| compound | case | theory | remark | result |
|---|---|---|---|---|
| outward diffusion of S at the Al(111) surface | 2.0 S atoms/nm², from its most stable site up to 2.15 Å deep to that on the surface | r²SCAN+rVV10 on rescaled rev-vdW-DF2 geometries | not checked against measurements; a host atom moved far off its site | overall barrier height excluding zero-point energy 0.10 eV |
| α-cristobalite SiO2(101) with 4.9 Si-H per nm² | etch step (*O)3SiH + HF(g) + NH3(g) → (*O)2SiHF + *OH + NH3(g) (HF breaking the Si-O back bond, with NH3 as the proton's relay), cell area 1.63 nm² | HSE06-D3(BJ)//r²SCAN+rVV10 with a CCSD(T) cluster correction | r2SCAN+rVV10 missed its lab check on barriers; a better way to the gas may need less; a higher saddle may lie on the way; the saddle covers only a later part of the step | largest forward energy span between any two states of the reaction profile, including desorption 0.95 eV |
| β-Si3N4(0001) with 6.0 NH2 and 6.0 NH per nm² | reaction N-H* + SiH3(NSi2H6) → N-SiH2(NSi2H6)* + H2 (first ligand exchange), 1.50 nm² cell | HSE06-D3(BJ)//r²SCAN+rVV10 | r2SCAN+rVV10 missed its lab check on barriers; includes a rearrangement after desorption | maximum uphill energy along the full pathway through desorption, from any state to any later one 1.12 eV |
| α-AlF3(01-12) carrying one AlF3 adspecies | ligand transfer F* + SiCl4 → Cl* + SiFCl3, which hands Cl to the added Al atom (originally bonded to 5 F; already with 2 Cl in place of as many F), 1.92 nm² supercell | rev-vdW-DF2//r²SCAN+rVV10 | r2SCAN+rVV10 missed its lab check on barriers; a higher saddle may lie on the way; other bonds change too; the barrier may be largely the molecule's release from another site; the product has a lower form | effective activation energy Ea,eff (largest uphill climb from any state to a later one, desorption included) 1.06 eV |